Simulation summary

r2SCAN+rVV10 predicts that the reaction O-SiMe2(NMe2)* + H2O2 → O-SiMe2(OOH)* + HNMe2 (co-reactant's ligand exchange; following O-H* + SiMe2(NMe2)2 → O-SiMe2(NMe2)* + HNMe2; the grafted Si is bonded to one O of the surface) on α-cristobalite SiO2(101) with 4.9 single silanols per nm² (1.63 nm² cell) (remark: this method missed its lab check on barriers; a higher saddle may lie on the way; a lower path may exist) has an activation energy with respect to the adsorbed reactant of 0.82 eV, a transition-state energy relative to the separated reactants of 0.05 eV, an E_a,rev (from adsorbed products) of 1.43 eV and an effective energy barrier including the desorption step (largest climb from any state to any later state) of 1.02 eV. RPBE//r2SCAN+rVV10 predicts that the reaction H* + H* → H2(g) (recombinative desorption) at neighbouring atoms of two dimers in one row (Si-H and Si-H) on otherwise clean Si(001)-2x1 strained in plane by −1.5% (periodic surface cell, 2.29 nm²) (remark: r2SCAN+rVV10 missed its lab check on barriers; a state with two lone dangling bonds may have a lower, spin-polarized form) has an E_a of 1.76 eV and an E_a,rev (from adsorbed products) of 0.44 eV. r2SCAN+rVV10 gives the etch step (*N)2(*NH)SiF + H2O(g) → (*N)2SiF(OH)···*NH2 (H2O adding across the Si-N back bond (to *NH); biaxially strained by +4%) on β-Si3N4(0001) surface with 6.0 NH2 groups and 6.0 NH groups per nm² (supercell cross-section 1.62 nm²) (remark: this method missed its lab check on barriers) a reaction barrier measured from the adsorbed initial state of 1.46 eV, a transition-state energy relative to the separated reactants of 1.02 eV and a back-reaction barrier of 0.61 eV. rev-vdW-DF2//r2SCAN+rVV10 predicts that the reaction Ru(EtCp)(dmpd) → Ru(dmpd)* + EtCp* (Ru(EtCp)(dmpd) = (2,4-dimethylpentadienyl)(ethylcyclopentadienyl)ruthenium) at a full inhibitor layer of pyridine (bound by pyridine → C5H4N* + ½ H2; 4.5 per nm²), less one molecule per cell, on TiN(100) (clean surface) (simulation cell cross-section 1.78 nm²) (remark: not checked against measurements; from a constrained structure, not a true saddle; its electronic state is in doubt) has an energy barrier with respect to the adsorbed state of 6.50 eV. rev-vdW-DF2//r2SCAN+rVV10 predicts that the reaction Si2H6(g) + H* → SiH3* + SiH4(g) (exchange with a surface group; the molecule's Si atom gives one of its own H atoms to the leaving group, and takes the surface's) at a surface Si atom on H-passivated Si(001)-(2×1) with one Ge atom immediately below the reaction site (periodic surface cell, 2.36 nm²) (remark: not checked against measurements) has an activation energy with respect to the adsorbed reactant of 1.75 eV, a transition-state energy relative to the separated reactants of 1.40 eV, an E_a,rev (from adsorbed products) of 1.85 eV and an effective energy barrier including the desorption step (largest climb from any state to any later state) of 1.75 eV.